First-principles data

When the gas-phase dissociation InCl(NEtMe) → InCl + NEtMe is calculated with CCSD(T)//ωB97X-D3(BJ) (remark: not checked against measurements), the energy required to break the bond at T = 0 K is 0.50 eV. We ran r2SCAN+rVV10 on rescaled r2SCAN geometries on MoP (P-6m2) and found that its formation enthalpy is -0.72 eV per atom. We ran r2SCAN+rVV10 on the reaction N-H* + MoCl5 → N-MoCl4* + HCl on α-cristobalite SiO2(101) slab terminated with NH2 at 4.9 groups/nm² (lateral cell area: 1.63 nm²) (remark: not checked against measurements; the adsorbed by-product has given its proton to another atom; the slab has a lower form; the surface is metastable, as it has a lower form) and found that its ΔE_rxn (separated reactants → adsorbed products) is -1.31 eV and its gaseous product desorption energy is 0.89 eV. We ran DD-r2SCAN on the (B_Mg–B_Mg) defect complex in MgO (lowest-energy configuration for each charge state) (remark: not checked against measurements) and found that its lowest eigenvalue of the elastic dipole tensor in charge state 0 (positive for lattice expansion) is -8.6 eV, its intermediate eigenvalue of the elastic dipole tensor in charge state 0 (positive for lattice expansion) is -3.2 eV and its P1 in the 0 charge state (elastic dipole principal values ordered P1 ≥ P2 ≥ P3, positive for dilatation of the crystal) is 21.2 eV. When Co migration by the vacancy mechanism in NiAl (Pm-3m) (on Ni's site, paired with a vacancy of Ni) is calculated with RPBE on r2SCAN geometries (remark: not checked against measurements), the impurity–vacancy binding energy (positive if attractive) is 0.01 eV. We ran rev-vdW-DF2 on the reaction CpH* → (Cp)* + H* on Sc/Si-terminated ScSi(010) (axes c < a < b) and found that its breaking C-H bond distance at the TS is 1.38 Å, its abs(ν_imag) at the TS, rigid slab is 689 1/cm, its net Bader charge of the adsorbate at the transition state is -0.86 e and its E_ZPE(TS) − E_ZPE(IS) is -0.07 eV. When gaseous W(CO)5(NCMe) (name: (acetonitrile)pentacarbonyltungsten) is calculated with ωB97X-D3(BJ), the Hirshfeld charge of the tungsten atom is 0.03 e, the least positive Hirshfeld partial charge among the CO ligands is -0.11 e, the most positive stockholder (Hirshfeld) charge on a single carbon monoxide ligand is -0.03 e and the Hirshfeld charge on the acetonitrile ligand is 0.21 e. When adsorbed SiCl3CH3 on Si-terminated tetragonal MoSi2(112) is calculated with detailed balance with unit sticking on r2SCAN+rVV10//rev-vdW-DF2 (remark: the same calculation in rev-vdW-DF2 missed its lab check on binding energies), the log10 k_des (s⁻¹) at 200 °C is 11.8, the log10 k_des (s⁻¹) at 300 °C is 12.5 and the log10 k_des (s⁻¹) at 400 °C is 12.9. When the reaction Cl* + H* → HCl(g) (recombinative desorption) at the two atoms of one dimer (Si-Cl and Si-H) on H-passivated Si0.75Ge0.25(001)-2×1, except at the reaction site (2.41 nm² slab cell) is calculated with rev-vdW-DF2//r2SCAN+rVV10 (remark: not checked against measurements; one random arrangement of the alloy), the reaction energy to the separated products is 2.77 eV, the surface reaction energy excluding product desorption is 2.50 eV and the ΔE_des of the gaseous product is 0.26 eV. We ran r2SCAN+rVV10 on a C atom (in C9H24HfN3; bonded to 3 H and N; one of 3 alike) of the adsorbed product of the step O-H* + Hf(NEtMe)4 → O-Hf(NEtMe)3* + HNEtMe on hydroxylated β-Ga2O3(010), with 5.8 terminal OH and 5.8 bridging OH per nm² (coverage 0.73 per nm²) (remark: the product may have lower forms) and found that its length of the shortest carbon–hydrogen bond is 1.09 Å, its maximum C–H bond length is 1.10 Å, its carbon–nitrogen bond length is 1.45 Å and its Δz above the uppermost heavy atom of the adsorbate-free surface is 3.4 Å. We ran DFT-r2SCAN on an O atom (bonded to 1 Ga and 2 Zn; 3.60 Å from the defect) at an O vacancy holding two H (charge 0; as two H on metals; the missing O was bonded to 1 In, 1 Ga and 2 Zn; nearest metals Zn at 1.7 Å, Ga at 1.9 Å, Zn at 2.3 Å, In at 2.4 Å and Zn at 3.5 Å) in a-InGaZnO (In:Ga:Zn = 1:3:2) (remark: such values missed their lab check; a learned potential made the glass) and found that its ¹⁷O NMR quadrupolar coupling parameter C_Q is 4.78 MHz and its ηQ is 0.14. We ran rev-vdW-DF2//r2SCAN+rVV10 on GaEt3 adsorbed on hydroxylated wurtzite ZnO(0001), with 5.6 bridging OH per nm² (molecularly adsorbed at 0.92 per nm²) (remark: not checked against measurements; the slab has an unscreened polarization field; at best metastable, as a reacted form is lower in r2SCAN+rVV10; a bond of the surface opens) and found that its adsorbate binding energy Eb (more negative = stronger binding) is -1.44 eV. We ran RPBE on palladium-on-aluminum-site plus aluminum monovacancy pair in Al3Pd2 (P-3m1) (remark: not checked against measurements; its lowest form is 2 × Al vacancy plus Pd interstitial) and found that its pair binding energy (2 × Al vacancy and Pd interstitial, energy cost of separating the pair) is 0.34 eV. We ran r2SCAN+rVV10 on a single Cu adatom on bare InP(110) (remark: this method missed its lab check on barriers) and found that its activation energy for surface diffusion by hopping, second-lowest-barrier direction is 0.942 eV. We ran ωB97M-V/C-PCM//B3LYP-D4 on the aqueous cleavage of the Si-O bond of Si(OH)2F-OSiH3 (a cluster model of SiO2) by water (helped by NH4⁺) (3 extra explicit H2O, [etchant] = 1 M, associative pathway) (remark: this method missed its lab check) and found that its free energy of the pre-reaction complex with respect to the isolated reactants at 25 °C is 18.3 kJ mol⁻¹, its relative Gibbs energy of TS1 (Si-O formation, 25 °C, separated reactants taken as zero) is 52.9 kJ mol⁻¹, its free energy of intermediate 1 (adduct) at 25 °C with respect to the separated reactants is 44.4 kJ mol⁻¹, its Gibbs free energy of the second intermediate (adduct) relative to the separated reactants at 25 °C is 67.6 kJ mol⁻¹, its G_rel of the 3rd intermediate (adduct, T = 25 °C, zero at isolated reactants) is 58.0 kJ mol⁻¹ and its G_rel of the 4th TS (Si–O bond-breaking step, 25 °C, separated reactants as reference) is 63.4 kJ mol⁻¹. We ran HSE06 (relaxed in HSE06) on nitrogen incorporated in place of oxygen in an amorphous Ga-Zn-O network (Ga-to-Zn ratio of 1 to 1) (fourfold O site in the pristine host, with Ga at 1.89 Å and Zn at 1.94, 1.97 and 2.05 Å) (remark: a learned potential made the glass; not checked against measurements, and a related check on crystals missed; one site in one model) and found that its energy of reaction of ½N2 with the oxygen vacancy of charge 0 to give a filled site of charge -1 (Fermi level at the bottom of the conduction band, negative if energetically favourable) is -0.60 eV and its energy of reaction of ½N2 with the oxygen vacancy of charge +2 to give a filled site of charge -1 (Fermi level at the bottom of the conduction band, negative if energetically favourable) is -2.51 eV.